{"formula": "amorphous In-Ga oxide (In:Ga = 2:1)", "case": "In atom (bonded to 4 O and 1 H; to 5 O without the defect; 1.95 Å from the defect) at an O vacancy holding one H (charge +1; as H on metal; the missing O was bonded to 2 In and 1 Ga; nearest metals Ga at 2.0 Å, In at 2.1 Å, In at 2.2 Å, In at 3.4 Å and In at 3.6 Å)", "xc": "r2SCAN", "remark": "not checked against measurements; a learned potential made the glass; includes a lasting rearrangement of the glass; without the cell's charged background, about 0.2 eV higher per unit of positive charge; with the core hole its sign may differ", "In 1s XPS binding energy shift (initial-state approximation) referenced to the mean of all In sites in the defect-free film [eV]": 0.15, "change in the atom's initial-state In 1s binding energy on introducing the defect [eV]": 0.55}
{"formula": "amorphous ternary oxide containing indium and gallium in a mole ratio of 3 to 1", "case": "In atom (neighbours O at 2.07, 2.11, 2.14 and 2.34 Å; H at 1.73 Å; nearest metal In at 3.45 Å; 1.73 Å from the defect) at interstitial H (charge -1; as H on metal; nearest metals In at 1.7 Å, In at 2.0 Å, In at 3.0 Å, In at 3.3 Å and In at 3.4 Å)", "xc": "r2SCAN", "remark": "not checked against measurements; a learned potential made the glass; usually not the lowest form at this charge; without the cell's charged background, about 0.2 eV higher per unit of positive charge; with the core hole its sign may differ", "In 1s XPS binding energy shift (initial-state approximation) referenced to the mean of all In sites in the defect-free film [eV]": -0.01, "change in the atom's initial-state In 1s binding energy on introducing the defect [eV]": -0.53}
{"formula": "amorphous In-Ga-Zn-O (In:Ga:Zn = 3:2:1)", "case": "In atom (bonded to 5 O; 3.09 Å from the defect) at an O vacancy (charge +2; the missing O was bonded to 1 In, 1 Ga and 1 Zn; nearest metals Ga at 2.2 Å, In at 2.5 Å, Zn at 2.6 Å, In at 3.1 Å and Ga at 3.5 Å)", "xc": "r2SCAN", "remark": "not checked against measurements; a learned potential made the glass; without the cell's charged background, about 0.2 eV higher per unit of positive charge; with the core hole its sign may differ", "In 1s XPS binding energy shift (initial-state approximation) referenced to the mean of all In sites in the defect-free film [eV]": 0.49, "change in the atom's initial-state In 1s binding energy on introducing the defect [eV]": 0.06}
{"formula": "amorphous ternary oxide containing indium and zinc in a mole ratio of 5 to 1", "case": "In atom (bonded to 5 O; 3.22 Å from the defect) at interstitial H (charge -1; as a hydroxyl; nearest metals Zn at 2.6 Å, In at 2.6 Å, In at 2.7 Å, In at 2.8 Å and In at 2.8 Å)", "xc": "r2SCAN", "remark": "not checked against measurements; a learned potential made the glass; it may ionize in a larger cell; metals trap two of the electrons, and in HSE06 such forms are almost never as stable as charge +1; includes a lasting rearrangement of the glass; without the cell's charged background, about 0.2 eV higher per unit of positive charge; with the core hole its sign may differ", "In 1s XPS binding energy shift (initial-state approximation) referenced to the mean of all In sites in the defect-free film [eV]": 0.04, "change in the atom's initial-state In 1s binding energy on introducing the defect [eV]": -0.03}